Calculated properties

PBEsol gives orthorhombic Ni$_{2}$ZrHf [Amm2] a room-temperature resistivity of 28.0 μΩ cm.
LDA gives cubic InBi$_{3}$O [Pm-3m] (remark: without LO-TO splitting) an ω$_{max}$(Γ) of 119 cm^-1.
LDA gives orthorhombic Ru$_{2}$MoW [Cmmm] (constrained to the WMoPt$_{2}$ lattice) a calculated bandgap of 0.00 eV.
r2SCAN gives MgIr3 [Imm2] (at 12 GPa) a longest Ir bond length in the first coordination shell of 2.767 Å and a ΔV/V of -3.958 %.